Crystal & Symmetry & Method & Formation energy from the elements [eV/atom] & measured \\
\hline
cubic PbNi2Mg & Fm-3m, no. 225 & DFT-r2SCAN & 0.02 & - \\
cubic ZrIn2Br6 & Fm-3m, no. 225 & rev-vdW-DF2 & -1.12 & - \\
orthorhombic AlBaF5 & Cmcm, no. 63 & DFT-r2SCAN & -4.05 & - \\
hexagonal Ir3NiSr2 & P6_3/mmc, no. 194 & DFT-r2SCAN & -0.22 & - \\
rhombohedral CrCoS2 & R3m, no. 160 & r2SCAN+rVV10 & -0.69 & - \\
orthorhombic Be2Ni & Fddd, no. 70 & DFT-PBE & -0.34 & - \\
monoclinic Cu2Cs4O3 & Cc, no. 9 & DFT-r2SCAN & -1.10 & - \\
rhombohedral RuCl2F2 & R-3, no. 148 & DFT-PBE & -1.09 & - \\
rhombohedral Mg4KP3 & R-3m, no. 166 & HSEsol & -0.73 & - \\
tetragonal Cd2Na & I4/mmm, no. 139 & DFT-r2SCAN & -0.06 & Cd2Na (Fd-3m): formation enthalpy -8.5 kcal/mol (298 K) \\
monoclinic V2Mn2O7 & C2/m, no. 12 & DFT-r2SCAN & -2.34 & - \\
monoclinic GaCd3Sb3 & Cm, no. 8 & r2SCAN+rVV10 & 0.03 & - \\
rhombohedral Zr2PSe2 & R-3m, no. 166 & r2SCAN+rVV10 & -1.57 & - \\
orthorhombic TaAgRb2S4 & Fddd, no. 70 & DFT-HSE06 & -1.17 & - \\
rhombohedral Li6PN & R-3m, no. 166 & r2SCAN+rVV10 & -0.51 & - \\
hexagonal AgLa3SiSe7 & P6_3, no. 173 & DFT-HSE06 & -1.65 & - \\
cubic AlNbOs2 & Fm-3m, no. 225 & DFT-r2SCAN & -0.56 & - \\
orthorhombic Cr2TeSeBr & Pnma, no. 62 & DFT-r2SCAN & -0.71 & - \\
monoclinic SiH4NI & C2/m, no. 12 & r2SCAN+D4 & -0.35 & - \\
tetragonal TiCu2K2S4 & P4_2/mcm, no. 132 & DFT-PBE & -1.07 & - \\
KAgBi2S4 & Cmc21 & r2SCAN+D3 & -0.62 & - \\
orthorhombic W3B & Pnma, no. 62 & DFT-PBE & -0.12 & - \\
tetragonal ZnNi2HfSb2 & I-42d, no. 122 & DFT-r2SCAN & -0.49 & - \\
rhombohedral AlLaF6 & R-3m, no. 166 & DFT-HSE06 & -3.99 & - \\
orthorhombic ZnI3Br & Fddd, no. 70 & DFT-PBE & -0.46 & - \\
monoclinic MnSe2O6 & P2_1/c, no. 14 & DFT-r2SCAN & -1.20 & - \\
cubic IrNaSe2 & Fd-3m, no. 227 & DFT-r2SCAN & -0.71 & - \\
C2N2S & Fmm2 & r2SCAN+D4 & 0.66 & - \\
tetragonal Re2Ta3S & P4/nmm, no. 129 & r2SCAN+rVV10 & -0.48 & - \\
cubic TaIrTe & F-43m, no. 216 & DFT-r2SCAN & 0.16 & - \\
KAlTe2 & I4/mcm & r2SCAN+rVV10 & -0.95 & - \\
Ba2CuScO4 & P4/mmm & DFT-r2SCAN & -2.80 & - \\